When an In atom (bonded to 5 O; 3.10 Å from the defect) at interstitial H (charge +1; as a hydroxyl; nearest metals Ga at 2.5 Å, In at 2.7 Å, In at 2.7 Å, Ga at 2.8 Å and In at 3.1 Å) in amorphous ternary oxide containing indium and gallium in a mole ratio of 1 to 1 is calculated with r2SCAN (remark: such values missed their lab check, which had only other elements; a learned potential made the glass; the sign means little, as η is near 1), the nuclear quadrupole interaction constant C_Q(¹¹⁵In) is 264 MHz and the EFG asymmetry parameter η is 0.95. We ran LAK on r2SCAN geometries on an In atom (with a share of the trapped electrons; neighbours O at 2.03, 2.15, 2.21, 2.34 and 2.48 Å; nearest metal In at 2.91 Å; 2.78 Å from the defect) at interstitial H (charge -1; as a hydroxyl; nearest metals In at 2.4 Å, In at 2.6 Å, In at 2.8 Å, In at 2.8 Å and In at 3.5 Å) in amorphous In-Ga oxide (In:Ga = 3:1) (remark: such values missed their lab check, which had only other elements; a learned potential made the glass; it may ionize in a larger cell; metals trap two of the electrons, and in HSE06 such forms are almost never as stable as charge +1; includes a lasting rearrangement of the glass) and found that its nuclear quadrupole interaction constant C_Q(¹¹⁵In) is -191 MHz and its EFG asymmetry parameter η is 0.02. We ran HSE06 on r2SCAN geometries on an In atom (bonded to 6 O at 2.08 to 2.43 Å) in amorphous ternary oxide containing indium and zinc in a mole ratio of 2 to 1 (non-defective cell, melt-quench realization 4) (remark: such values missed their lab check, which had only other elements; a learned potential made the glass) and found that its nuclear quadrupole interaction constant C_Q(¹¹⁵In) is -288 MHz. When an In atom (bonded to 5 O at 2.05 to 2.28 Å) in amorphous phase of In-Ga-Zn-O with 10:1:1 cation stoichiometry (non-defective cell, melt-quench realization 5) is calculated with HSE06 on r2SCAN geometries (remark: such values missed their lab check, which had only other elements; a learned potential made the glass), the nuclear quadrupole interaction constant C_Q(¹¹⁵In) is 167 MHz. When an In atom (bonded to 6 O; 3.23 Å from the defect) at interstitial H (charge -1; as H on metal; nearest metals Ga at 1.8 Å, In at 1.9 Å, Ga at 2.5 Å, Ga at 2.9 Å and Ga at 3.1 Å) in amorphous In-Ga oxide (In:Ga = 2:1) is calculated with r2SCAN (remark: such values missed their lab check, which had only other elements; a learned potential made the glass; usually not the lowest form at this charge), the nuclear quadrupole interaction constant C_Q(¹¹⁵In) is -181 MHz and the EFG asymmetry parameter η is 0.80. When an In atom (bonded to 5 O at 2.03 to 2.25 Å) in amorphous In-Zn oxide (In:Zn = 5:1) (defect-free, quenched sample 3) is calculated with r2SCAN (remark: such values missed their lab check, which had only other elements; a learned potential made the glass), the nuclear quadrupole interaction constant C_Q(¹¹⁵In) is 288 MHz and the EFG asymmetry parameter η is 0.68. We ran HSE06 on r2SCAN geometries on an In atom (bonded to 6 O at 2.10 to 2.52 Å) in amorphous phase of In-Ga-Zn-O with 3:2:1 cation stoichiometry (non-defective cell, melt-quench realization 7) (remark: such values missed their lab check, which had only other elements; a learned potential made the glass; the sign means little, as η is near 1) and found that its nuclear quadrupole interaction constant C_Q(¹¹⁵In) is -212 MHz. When an In atom (bonded to 5 O; 3.50 Å from the defect) at an O vacancy (charge +2; the missing O was bonded to 3 In; nearest metals In at 2.3 Å, In at 2.3 Å, In at 2.6 Å, In at 3.0 Å and In at 3.5 Å) in In2O3 (amorphous) is calculated with r2SCAN (remark: such values missed their lab check, which had only other elements; a learned potential made the glass; includes a lasting rearrangement of the glass), the nuclear quadrupole interaction constant C_Q(¹¹⁵In) is 244 MHz and the EFG asymmetry parameter η is 0.81. When an In atom (bonded to 6 O at 2.12 to 2.30 Å) in amorphous phase of In-Ga-Zn-O with 2:3:1 cation stoichiometry (non-defective cell, melt-quench realization 6) is calculated with r2SCAN (remark: such values missed their lab check, which had only other elements; a learned potential made the glass), the nuclear quadrupole interaction constant C_Q(¹¹⁵In) is 159 MHz and the EFG asymmetry parameter η is 0.84. We ran HSE06 on r2SCAN geometries on an In atom (bonded to 6 O; 3.50 Å from the defect) at an O vacancy with one H 2.2 Å away (charge -1; as H on metal; the missing O was bonded to 4 In; the metals nearest to the vacant site are In at 1.8 Å, In at 2.0 Å, In at 2.4 Å, In at 2.6 Å and In at 3.7 Å) in amorphous In-Ga-Zn oxide (In:Ga:Zn = 3:1:1) (remark: such values missed their lab check, which had only other elements; a learned potential made the glass; it may ionize in a larger cell; metals trap two of the electrons, and in HSE06 such forms are almost never as stable as charge +1) and found that its nuclear quadrupole interaction constant C_Q(¹¹⁵In) is 319 MHz. We ran HSE06 on r2SCAN geometries on an In atom (bonded to 5 O; 2.87 Å from the defect) at interstitial H (charge +1; as a hydroxyl; nearest metals Ga at 2.5 Å, In at 2.9 Å, In at 2.9 Å, Ga at 3.0 Å and Ga at 3.2 Å) in amorphous ternary oxide containing indium and gallium in a mole ratio of 1 to 2 (remark: such values missed their lab check, which had only other elements; a learned potential made the glass; the structure isn't a minimum in HSE06) and found that its nuclear quadrupole interaction constant C_Q(¹¹⁵In) is -232 MHz. When an In atom (bonded to 6 O; to 5 O without the defect; 3.90 Å from the defect) at an O vacancy with one H 2.5 Å away (charge -1; as H on metal; the missing O was bonded to 4 In; the metals nearest to the vacant site are In at 1.9 Å, In at 2.0 Å, In at 2.0 Å, In at 2.4 Å and In at 3.7 Å) in amorphous phase of In-Ga-Zn-O with 4:1:1 cation stoichiometry is calculated with HSE06 on r2SCAN geometries (remark: such values missed their lab check, which had only other elements; a learned potential made the glass; the structure isn't a minimum in HSE06; it may ionize in a larger cell; metals trap two of the electrons, and in HSE06 such forms are almost never as stable as charge +1; includes a lasting rearrangement of the glass), the nuclear quadrupole interaction constant C_Q(¹¹⁵In) is -216 MHz.